orthorhombic In2LaSr (#47) by DFT (r2SCAN) → worst-axis ρ0λ 43.0 ×10⁻¹⁶ Ω m²
Y6BiAs2P3 (C2/m) by DFT (r2SCAN) → main component Vzz of the EFG tensor at Bi 8.63 ×10²¹ V/m², asymmetry parameter of the electric field gradient at Bi 0.32, magnitude of the Bi quadrupole coupling constant 88.1 MHz, highest ν_NQR(Bi) 14.6 MHz, main component Vzz of the EFG tensor at As 0.72 ×10²¹ V/m², asymmetry parameter of the electric field gradient at As 0.09
Hg3AsSe4I (P63mc) by r2SCAN+rVV10 → mean Bader charge on mercury atoms 0.42 e, mean Bader charge on arsenic atoms 0.54 e, mean Bader charge on selenium atoms -0.34 e, mean Bader charge on iodine atoms -0.43 e
tetragonal ZnCu2Ir (#123) by DFT (r2SCAN) → ⟨V_Bader⟩(Ir) 17.9 Å^3, ⟨V_Bader⟩(Cu) 11.0 Å^3, ⟨V_Bader⟩(Zn) 10.5 Å^3
cubic GaMoCo2 (#225) by DFT (r2SCAN) → real part of the dielectric function at 633 nm 42, ε″(633 nm) 38
rhombohedral InCo4Ti3 (#166) by DFT (r2SCAN) → net magnetization 0.38 μ_B/atom
monoclinic GaLaTe2 (#11) by r2SCAN+rVV10 → C44 48.9 GPa, C55 31.2 GPa, C66 32.4 GPa, C15 3.1 GPa, C25 -4.6 GPa, C35 1.6 GPa
Mg4ZrPt5 (P4/mmm) by DFT (r2SCAN) → density of states at the Fermi level 0.35 per eV per atom
orthorhombic Mo3Ta2Ti3 (#71) by DFT (r2SCAN) → imaginary dielectric function ε2 (interband only) at 0.5 eV 119, imaginary dielectric function ε2 (interband only) at 0.75 eV 61, imaginary dielectric function ε2 (interband only) at 1 eV 39, imaginary dielectric function ε2 (interband only) at 1.25 eV 28, imaginary dielectric function ε2 (interband only) at 1.5 eV 23, imaginary dielectric function ε2 (interband only) at 2 eV 23
orthorhombic V2CuSrO7 (#62) by DFT (r2SCAN) → electron effective mass m* 8.20 m₀
monoclinic Li4CoFe3P4O16 (#6) by r2SCAN+U → saturation magnetization 0.040 T
monoclinic Ga2Zn3Cu6 (#12) by DFT (r2SCAN) → cell volume per atom 13.1 Å³/atom
monoclinic CuY3Se2 (#12) by DFT (r2SCAN) → ΔEf -1.41 eV per atom
triclinic CuYNa2F8 (#2) by r2SCAN shifted to the HSE06 gap → direct absorption onset at α = 1 μm⁻¹ 3.83 eV, calculated onset energy in excess of the band gap Eg 0.17 eV, direct absorption onset at α = 10 μm⁻¹ 4.09 eV, direct contribution to the absorption coefficient at 589 nm 0.00 per μm, ideal solar cell efficiency η (thickness L = 0.5 μm, direct absorption) 0.3 %
CsCl-type CdGd by DFT (r2SCAN) → Gd-5d N(EF) per eV per Gd atom 0.81, Gd-4f N(EF) per eV per Gd atom 0.042, Cd-4d N(EF) per eV per Cd atom 0.009
monoclinic ordered NaW0.5Mo0.5O3 (#14) by hybrid DFT (HSE06) → max abs(m) in Mo atomic spheres 0.98 μ_B
triclinic Mo2O13P3 (#2) by r2SCAN+U shifted to the HSE06 gap → index of refraction at 57° to the b-axis for a wavelength of 589 nm 1.81, index of refraction at 33° to the b-axis for a wavelength of 589 nm 1.83, principal refractive index at 589 nm (18° from a) 1.99
tetragonal Eu2O2Te (#139) by DFT (r2SCAN) → number of electrons in occupied 5d states per Eu atom 1.3, europium 5d band centre (filled states only, Fermi level at zero) -3.15 eV, number of electrons in occupied 4f states per Eu atom 6.4, europium 4f band centre (filled states only, Fermi level at zero) -0.98 eV, number of electrons in occupied 2p states per O atom 4.7, oxygen 2p band centre (filled states only, Fermi level at zero) -3.04 eV
monoclinic TlAu2Fr2 (#15) by DFT (r2SCAN) → shortest Au–Au bond length 2.96 Å, closest Au–Tl contact distance 2.97 Å, closest Fr–Au contact distance 3.61 Å
monoclinic NbCa2Na3S6 (#12) by DFT (r2SCAN) → closest Nb–S contact distance 2.48 Å, closest Ca–S contact distance 2.79 Å, closest Na–S contact distance 2.81 Å
monoclinic Sn3NiY3 (#12) by DFT (r2SCAN) → mean Bader charge on yttrium atoms 1.57 e, mean Bader charge on nickel atoms -0.84 e, mean Bader charge on tin atoms -1.29 e
orthorhombic La4AsTe3 (#65) by r2SCAN+rVV10 → CIELAB lightness 51, CIELAB a* -7, color parameter b* -6, chroma in the CIE L*a*b* colour space 9
Sr2Cu7Al12 (P-3) by DFT (r2SCAN) → Sr-4d N(EF) per eV per Sr atom 0.33, Cu-3d N(EF) per eV per Cu atom 0.070, Al-3p N(EF) per eV per Al atom 0.30
monoclinic Os2CoRbO8 (#12) by r2SCAN+U → unscreened plasma frequency 0.86 eV, Fermi-surface rms average of vF 1.12 ×10⁵ m/s, ρλ 82.0 ×10⁻¹⁶ Ω m², smallest principal plasma frequency 0.04 eV, plasma frequency along the direction where it is highest 1.08 eV, resistivity–mean free path product along the best axis 53.0 ×10⁻¹⁶ Ω m²
tetragonal Ir4NiLa2P3 (#115) by DFT (r2SCAN) → La-5d N(EF) per eV per La atom 0.29, La-4f N(EF) per eV per La atom 0.059, Ni-3d N(EF) per eV per Ni atom 0.96, Ir-5d N(EF) per eV per Ir atom 0.31, P-3p N(EF) per eV per P atom 0.13
HfCoBC (P4/nmm) by DFT (r2SCAN) → density of states at the Fermi level 0.23 per eV per atom
tetragonal InPd14Sb (#123) by DFT (r2SCAN) → average interband ε₂ between 800 and 2500 nm 48
cubic Co9S8 (#225) by DFT (r2SCAN) (remark: With all its spins parallel, the crystal lies 0.42 meV per spin above this order in r2SCAN, which is far less than in the model. So its spins don't follow the model, and none of these values can be relied on) → TCW -86 K
hexagonal Pb3Rb5Br12 (#189) by r2SCAN+rVV10 → total DOS at the Fermi energy calculated with SOC 0.42 per eV per atom
trigonal ordered W0.5Mo0.5Se2 (#164) by r2SCAN+rVV10 → number of electrons in occupied 5d states per W atom 5.0, VBM-referenced center of mass of the occupied W 5d partial DOS -3.17 eV, number of electrons in occupied 4d states per Mo atom 5.2, VBM-referenced center of mass of the occupied Mo 4d partial DOS -3.07 eV, number of electrons in occupied 4p states per Se atom 4.2, VBM-referenced center of mass of the occupied Se 4p partial DOS -3.66 eV
monoclinic Zn2MgTeO6 (#15) by DFT (r2SCAN) → band-gap shift per unit pressure 41.1 meV/GPa, calculated band gap volume deformation potential -6.02 eV, calculated dE_g^dir/d ln V -5.43 eV, hydrostatic bulk modulus 147 GPa
hexagonal TlCu(CO3)(OH) (#176) by r2SCAN+rVV10 → me* (DOS) 14 m₀, effective DOS Nc (T = 300 K) 1.3e+21 cm⁻³, spacing of the two lowest conduction bands in the spin channel of the CBM 0.00 eV, ΔE from CBM to opposite-spin CBM 1.33 eV, mh* 4.2 m₀, hole DOS effective mass 4.2 m₀